Computed values

With r²SCAN, we obtain for PdAuZn (space group Cm) (-0.75% biaxial strain in the (001) plane) a distance from Zn to its farthest first-shell neighbor of 2.992 angstrom and an out-of-plane strain normal to (001) of 0.880 %.